crystal	space group	method	result
Ca2Ag5Zn4	Immm	r2SCAN	nearest neighbours (Ag–Zn) 2.58 Å; nearest neighbours (Ca–Zn) 3.07 Å
Sn2Ag2Ba3	C2/m	r2SCAN	nearest neighbours (Ag–Sn) 2.92 Å; nearest neighbours (Ba–Ag) 3.40 Å
Hg2LiKBr6	R-3	r2SCAN+rVV10	nearest neighbours (Hg–Br) 2.56 Å; nearest neighbours (Li–Br) 2.70 Å; nearest neighbours (K–Br) 3.16 Å
Sn2PdHf6	P-62m	r2SCAN	nearest neighbours (Hf–Pd) 2.68 Å; nearest neighbours (Hf–Sn) 2.99 Å
FeSbTe	P2/m	r2SCAN	nearest neighbours (Fe–Te) 2.54 Å; nearest neighbours (Fe–Sb) 2.60 Å
HgBiTlCl6	P-31c	r2SCAN+rVV10	nearest neighbours (Hg–Cl) 2.68 Å; nearest neighbours (Bi–Cl) 2.72 Å; nearest neighbours (Tl–Cl) 3.15 Å
TaGdCa2O6	Pc	r2SCAN	nearest neighbours (Ta–O) 1.97 Å; nearest neighbours (Ca–O) 2.25 Å; nearest neighbours (Gd–O) 2.26 Å
Be2LiRbBr6	R-3	r2SCAN+rVV10	nearest neighbours (Be–Br) 2.08 Å; nearest neighbours (Li–Br) 2.74 Å; nearest neighbours (Rb–Br) 3.38 Å